According to DFT (r2SCAN), a Zn atom (bonded to 4 O; 2.83 Å from the defect) at an O vacancy (charge +2; the missing O was bonded to 1 In, 1 Ga and 2 Zn; nearest metals Ga at 2.4 Å, In at 2.5 Å, Zn at 2.5 Å, Zn at 2.8 Å and Ga at 3.2 Å) in reduced-density amorphous InGaZnO4 (ρ = 5.53 g cm⁻³) (remark: not checked against measurements; a learned potential made the glass; without the cell's charged background, about 0.2 eV higher per unit of positive charge; with the core hole its sign may differ) has an initial-state contribution to the Zn 1s binding energy shift from the average over Zn atoms in the defect-free film of 0.33 eV and a Zn 1s binding energy shift without final-state effects, relative to the same atom in the absence of the defect of 0.31 eV.